Simulation summary

Q: What does PBE+D3(BJ) give for Al4Te2SeS (P3m1)?
A: The lattice constant a is 3.859 Å, the length of lattice vector c is 16.48 Å, the ρ_calc is 3.705 g/cc, the mean NN distance is 2.517 Å, the minimum first-shell coordination distance d_min of Te is 2.622 Å and the distance from Te to its farthest first-shell neighbor is 2.623 Å.

Q: What does PBEsol give for Cs2O6IBr (Cm) (-2% biaxial strain in the (001) plane)?
A: The lattice constant a is 6.411 Å, the lattice parameter b is 6.327 Å, the length of lattice vector c is 9.476 Å, the ρ_calc is 4.914 g/cc, the mean NN distance is 2.031 Å and the minimum first-shell coordination distance d_min of O is 1.678 Å.

Q: What does PBEsol give for TaPt₂Te₆ (C2/m)?
A: The lattice constant a is 20.47 Å, the lattice parameter b is 3.935 Å, the length of lattice vector c is 5.756 Å, the ρ_calc is 9.575 g/cc, the mean NN distance is 2.709 Å and the interaxial angle β in the conventional cell is 90.29 °.

Task: estimate the PBE result for a 2D sheet of CdI₂ (cadmium(II) iodide).
Answer: lattice constant a 4.325 Å, mean NN distance 3.032 Å and vertical distance between the top and bottom atoms 3.438 Å

Task: estimate the PBE+D3(BJ) result for 3R-gallium(II) selenide (+3% equibiaxial strain in (0001)).
Answer: lattice constant a 3.893 Å, length of lattice vector c 23.30 Å, ρ_calc 4.844 g/cc, mean NN distance 2.485 Å, minimum first-shell coordination distance d_min of Ga 2.456 Å and distance from Ga to its farthest first-shell neighbor 2.515 Å
Experiment gives unstrained GaSe (phase not stated) a density of 5.03 g/cm³ (298 K). Experiment gives unstrained GaSe (γ (3R), R3m) a = 3.755, c = 23.91 Å.

Task: estimate the PBEsol result for Ti₃MoAl₈ (Imm2) (-1.5% equibiaxial strain in (001)).
Answer: lattice constant a 3.842 Å, lattice parameter b 3.865 Å, length of lattice vector c 24.36 Å, ρ_calc 4.182 g/cc, mean NN distance 2.675 Å and minimum first-shell coordination distance d_min of Ti 2.680 Å

Task: estimate the PBEsol result for CuAlAs₂P₂ (C2) (-0.5% equibiaxial strain in (001)).
Answer: lattice constant a 10.15 Å, lattice parameter b 4.144 Å, length of lattice vector c 6.968 Å, ρ_calc 4.536 g/cc, mean NN distance 2.326 Å and minimum first-shell coordination distance d_min of As 2.331 Å

Task: estimate the PBEsol result for SiPbN₂F₂ (Cmmm).
Answer: lattice constant a 6.257 Å, lattice parameter b 7.501 Å, length of lattice vector c 2.989 Å, ρ_calc 7.135 g/cc and mean NN distance 1.897 Å